When the reaction H* + H* → H2(g) (recombinative desorption) at two neighbouring top atoms (N-H and N-H) on GaN(000-1) with adsorbed H (θ(H) = 3/4, in-plane cell area 1.05 nm²) is calculated with RPBE//r2SCAN+rVV10 (remark: r2SCAN+rVV10 missed its lab check on barriers; a lower path may exist; a spin crossing wasn't calculated; an unconfirmed saddle; its electronic state is in doubt), the energy barrier is 5.19 eV and the Eb,rev referenced to the adsorbed products is 0.62 eV.
When the reaction AlMe3 → C3H8Al* + H* (by C-H scission; AlMe3 = trimethylaluminium) on clean Mo(110) (supercell area of 1.12 nm²) is calculated with RPBE//r2SCAN+rVV10 (remark: r2SCAN+rVV10 missed its lab check on barriers; a lower path may exist; a lower, reacted state exists), the activation energy from the adsorbed state is 0.57 eV.
When the reaction O-H* + Si2Cl6 → O-Si(SiCl3)Cl2* + HCl (first ligand exchange; SiCl3 = trichlorosilyl) on hydroxylated β-Ga2O3 substrate, (010) face, OH site density 5.8 nm^-2 (terminal) and 5.8 nm^-2 (bridging) (surface supercell of 1.37 nm²) is calculated with ωB97M-V//r2SCAN+rVV10 (remark: r2SCAN+rVV10 missed its lab check on barriers; a lower path may exist), the activation barrier relative to the adsorbed state is 0.09 eV, the ΔETS with reactants at infinite separation as reference is -0.94 eV, the Eb,rev referenced to the adsorbed products is 0.30 eV and the overall barrier height, largest energy difference between any state and a later, higher one, counting desorption is 0.26 eV.
When the reaction nPrCOOH → C4H7O2* + H* (by C-H scission; nPrCOOH = butanoic acid) on bare Cu(111) (0.88 nm² cell) is calculated with rev-vdW-DF2//r2SCAN+rVV10 (remark: r2SCAN+rVV10 missed its lab check on barriers), the activation energy from the adsorbed state is 1.41 eV and the ΔE‡ relative to the separated reactants is 0.83 eV.
We ran HSE06-D3(BJ)//r2SCAN+rVV10 on the etch step (*Ge)(*Si)SiF2 + HF(g) → (*Si)SiF3 + *GeH (HF breaking the Si-Ge back bond; once the site has reacted with 1 F2) on Si0.5Ge0.5(100)-(2×1), with one F on each dimer atom (initial bonded neighbors of one Si at the site: F 1.59 Å, F 1.59 Å, Si 2.34 Å, Ge 2.38 Å, 1.22 nm² slab cell) (remark: r2SCAN+rVV10 missed its lab check on barriers; one random arrangement of the alloy) and found that its activation barrier relative to the adsorbed state is 1.56 eV, its saddle-point energy relative to the separated reactants is 1.14 eV and its reverse activation energy is 1.97 eV.
When the reaction Ru(dmbd)(CO)3 → Ru(CO)3* + dmbd* (Ru(dmbd)(CO)3 = tricarbonyl(2,3-dimethylbutadiene)ruthenium) on bare TiN(100) surface (supercell area of 1.16 nm²) is calculated with rev-vdW-DF2//r2SCAN+rVV10 (remark: r2SCAN+rVV10 missed its lab check on barriers; from a constrained structure, not a true saddle), the activation energy from the adsorbed state is 0.77 eV and the ΔE‡ relative to the separated reactants is -0.49 eV.
We ran ωB97M-V//r2SCAN+rVV10 on the reaction hexyne → C6H10* (in which the surface's Si-Si bond parts; hexyne = 3-hexyne) on Si(100) (2×1) reconstructed surface with every dimer atom capped by one H (supercell area of 1.18 nm²) (remark: r2SCAN+rVV10 missed its lab check on barriers) and found that its activation energy from the adsorbed state is 2.11 eV and its ΔE‡ relative to the separated reactants is 1.66 eV.
We ran rev-vdW-DF2//r2SCAN+rVV10 on the etch step (*O)3SiH + HF(g) + NH3(g) → (*O)3SiF + H2(g) + NH3(g) (HF replacing H, with NH3 as the proton's relay) on α-cristobalite SiO2(101) with 4.9 Si-H per nm² (in-plane cell area of 1.63 nm²) (remark: r2SCAN+rVV10 missed its lab check on barriers; a higher saddle may lie on the way; the saddle covers only a later part of the step) and found that its activation barrier relative to the adsorbed reactants is 0.65 eV and its saddle-point energy relative to the separated-reactant asymptote is -0.25 eV.
When the etch step Br2(g) → Br (on 1 Hf) + Br (on 2 Hf and 1 O) (Br2 breaking its Br-Br bond) on amorphous HfO2 with an unpassivated surface (cell area 1.19 nm²) is calculated with rev-vdW-DF2//r2SCAN+rVV10 (remark: not checked against measurements; a lower path may exist; one patch of a glass that a learned potential made), the ETS − EIS is 0.25 eV, the saddle-point energy relative to the separated reactants is -0.69 eV, the reverse activation energy is 0.14 eV and the max_(i<j) (Ej − Ei) along the reaction path is 0.25 eV.
We ran rev-vdW-DF2//r2SCAN+rVV10 on the reaction GeH2(g) + Cl* → GeH2Cl* (insertion in a surface bond) at a surface Ge atom on Ge(111) surface with Cl termination (surface supercell of 1.25 nm²) (remark: not checked against measurements; other bonds change too; the saddle may be that of another motion) and found that its activation barrier relative to the adsorbed state is 0.44 eV, its ΔETS with reactants at infinite separation as reference is -0.52 eV and its reverse activation energy is 1.55 eV.
We ran RPBE//r2SCAN+rVV10 on the ligand transfer F* + TiCl4 → Cl* + TiFCl3, which hands Cl to a top Al atom (originally bonded to 6 F) on 6-coordinate surface site on α-AlF3(01-12) (cell area 1.92 nm²) (remark: r2SCAN+rVV10 missed its lab check on barriers; a higher saddle may lie on the way; a lower path may exist) and found that its activation barrier relative to the adsorbed state is 0.92 eV, its saddle-point energy relative to the separated reactants is 1.00 eV, its reverse barrier height referenced to the adsorbed products is 0.76 eV and its maximum energy climb along the path through desorption, from any state to a later one is 1.00 eV.
When the reaction Ge-O + H2O → Ge-OH + H-O of one molecule with one Ge-O bond in GeO2 (amorphous) (at the bond with the lowest TS energy found) is calculated with r2SCAN+rVV10 (remark: barely checked against measurements; a learned potential made the glass; probably about 0.2 eV too low, to judge by coupled cluster on molecules), the transition-state energy above the molecule's lowest state beside the bond is 0.54 eV.
When the reaction SiH2Cl2(g) → SiHCl2* + H* (dissociative adsorption) at the two atoms of one dimer (bare Si and bare Si) on clean Si(001)-2×1 with a single Ga atom at the nearest non-bonded equivalent surface site (surface supercell of 2.36 nm²) is calculated with HSE06-D3(BJ)//r2SCAN+rVV10 (remark: r2SCAN+rVV10 missed its lab check on barriers), the activation barrier relative to the adsorbed state is 0.39 eV, the ΔETS with reactants at infinite separation as reference is -0.38 eV, the reverse activation energy is 2.16 eV and the ΔE‡_overall, largest rise from any state to a subsequent one is 0.39 eV.
When the reaction Cl* + H* → HCl(g) (recombinative desorption) at neighbouring atoms of two dimers in one row (Si-Cl and Si-H) on H-terminated Si(001)-(2×1) apart from the reaction site, with one subsurface Sn atom directly below the reaction site (surface supercell of 2.36 nm²) is calculated with RPBE//r2SCAN+rVV10 (remark: r2SCAN+rVV10 missed its lab check on barriers; a lower path may exist), the energy barrier is 2.72 eV, the Eb,rev referenced to the adsorbed products is -0.05 eV and the overall barrier height, largest energy difference between any state and a later, higher one, counting desorption is 2.78 eV.
When the etch step *AlH + *H → AlH2(g) (the Al is an adatom, and takes H from the terrace) on Al(111) bearing 0.9 terrace H per nm² (cell area 1.10 nm²) is calculated with r2SCAN+rVV10 (remark: not checked against measurements; the saddle may be that of another motion), the ETS − EIS is 0.15 eV and the reverse barrier height referenced to the adsorbed products is 0.61 eV.
When the reaction N-H* + Ru(dmbd)(CO)3 → N-Ru(CO)3(dmbd·H)* (Ru(dmbd)(CO)3 = tricarbonyl(2,3-dimethylbutadiene)ruthenium) on AlN(0001) slab in which three of every four top aluminum atoms carry NH2 and the fourth carries NH3 (supercell area of 1.00 nm²) is calculated with rev-vdW-DF2//r2SCAN+rVV10 (remark: r2SCAN+rVV10 missed its lab check on barriers; the polar slab has an unscreened field), the activation energy from the adsorbed state is 2.60 eV and the ΔE‡ relative to the separated reactants is 2.04 eV.
When the reaction W(CO)6 → W(CO)5* + CO on a-Si3N4 slab terminated by NH2 (4.3 nm⁻²) and NH (4.3 nm⁻²) (supercell area of 1.16 nm²) is calculated with HSE06-D3(BJ)//r2SCAN+rVV10 (remark: r2SCAN+rVV10 missed its lab check on barriers; its edge-sharing tetrahedra may be unusually reactive; one patch of a glass that a learned potential made; the slab has a lower form), the activation energy from the adsorbed state is 1.36 eV and the ΔE‡ relative to the separated reactants is 0.64 eV.
We ran rev-vdW-DF2//r2SCAN+rVV10 on the reaction Ru(EtCp)(NC4H4) → C11H12NRu* + H* (by C-H scission; Ru(EtCp)(NC4H4) = (ethylcyclopentadienyl)(pyrrolyl)ruthenium) on OH-terminated a-MoO3 (4.1 OH/nm²) as a model for molybdenum native oxide (supercell area of 1.46 nm²) (remark: r2SCAN+rVV10 missed its lab check on barriers; from a constrained structure, not a true saddle; its electronic state is in doubt; one patch of a glass that a learned potential made) and found that its activation energy from the adsorbed state is 2.78 eV and its ΔE‡ relative to the separated reactants is 1.47 eV.
We ran r2SCAN+rVV10 on the ligand transfer F* + AlCl(CH3)2 → Cl* + AlF(CH3)2, which hands Cl to a top Al atom (originally bonded to 4 F and 2 O) on a-AlOF (cell area 1.39 nm²) (remark: this method missed its lab check on barriers; a higher saddle may lie on the way; a lower path may exist; one site of one small amorphous model; the barrier may be largely the molecule's release from another site; the starting site has a lower form) and found that its activation barrier relative to the adsorbed state is 1.73 eV, its saddle-point energy relative to the separated reactants is 0.01 eV, its reverse barrier height referenced to the adsorbed products is 2.00 eV and its maximum energy climb along the path through desorption, from any state to a later one is 2.23 eV.
When the reaction Ta(NtBu)(NMe2)3 → Ta(NtBu)(NMe2)2* + NMe2* (Ta(NtBu)(NMe2)3 = (tert-butylimido)tris(dimethylamido)tantalum) on bare W(110) (1.13 nm² cell) is calculated with rev-vdW-DF2//r2SCAN+rVV10 (remark: r2SCAN+rVV10 missed its lab check on barriers), the activation energy from the adsorbed state is 0.28 eV and the ΔE‡ relative to the separated reactants is -3.72 eV.
We ran r2SCAN+rVV10 on the reaction Si-O + HF → Si-F + H-O of one molecule with one Si-O bond in Hf2Si2O5N2 (amorphous) (at the bond with the lowest TS energy found) (remark: barely checked against measurements; a learned potential made the glass; probably about 0.2 eV too low, to judge by coupled cluster on molecules; the search is unsure in glasses with a metal; the molecule may have easier ways to react; the attacked bond doesn't fully break; includes the molecule's move from another atom, where it may react more easily) and found that its transition-state energy above the molecule's lowest state beside the bond is 0.06 eV.
We ran ωB97M-V//r2SCAN+rVV10 on the reaction Hf(MeCp)2Me2 → Hf(MeCp)2Me* + Me* (Hf(MeCp)2Me2 = dimethylbis(methylcyclopentadienyl)hafnium) on hydroxylated monoclinic ZrO2(-111) with 4.5 bridging OH nm⁻² (supercell area of 1.33 nm²) (remark: r2SCAN+rVV10 missed its lab check on barriers) and found that its activation energy from the adsorbed state is 0.66 eV and its ΔE‡ relative to the separated reactants is -0.58 eV.
We ran PBE0-D3(BJ) on r2SCAN+rVV10 geometries on the reaction Si-H + H2O → Si-OH + H2 of one molecule with one Si-H bond in hydrogenated a-SiCN containing 21 atom % H (Si46N32C26H28 supercell) (at the bond with the lowest TS energy found) (remark: barely checked against measurements; the glass is a bond-switching model; this glass's gap and easiest reactions may be those of defects; probably about 0.2 eV too low, to judge by coupled cluster on molecules) and found that its transition-state energy above the molecule's lowest state beside the bond is 1.53 eV.